Calculated properties

Crystal & Symmetry & System & Method & Remark & Result \\
\hline
MoMnCo$_{2}$ & P4/mmm & - & DFT (r2SCAN) & doubtful & density of states N(E) averaged over approximately E$_{F}$ ± 0.4 eV 0.709 states/eV per atom; electron spin polarization in an energy window around E$_{F}$ 1.30 %; largest local magnetic moment (spin contribution) 3.266 μ_B \\
Hf$_{6}$C$_{5}$O & C2/m & neutral vacant Hf site (Va$_\text{Hf}$) (site 1 of 2), 36-atom host supercell & hybrid DFT (HSE06) & - & density of states N(E) averaged over approximately E$_{F}$ ± 0.4 eV 0.103 states/eV per atom \\
Y3As2Bi & P-3m1 & neutral Bi vacancy, 24-atom cell & hybrid DFT (HSE06) & - & density of states N(E) averaged over approximately E$_{F}$ ± 0.4 eV 0.241 states/eV per atom \\
BaPdSn$_{3}$ & I4mm & neutral vacant Sn site (Va$_\text{Sn}$) (8-fold site), 25-atom host supercell & hybrid DFT (HSE06) & - & density of states N(E) averaged over approximately E$_{F}$ ± 0.4 eV 0.339 states/eV per atom \\